RhSi in Pnma, dissolved Y, rich limits set by the pure elements or spontaneous vacancies, ignoring other compounds by optB86b-vdW on r2SCAN geometries (remark: the same calculation in r2SCAN missed its lab check; may not be converged with the cell's size; this route is in doubt) => equilibrium Ea for Rh-vacancy-assisted diffusion from the ground-state site, Rh-rich 5.88 eV, Si-rich equilibrium activation enthalpy of diffusion via V_Rh, with its most stable site as the zero of energy 2.12 eV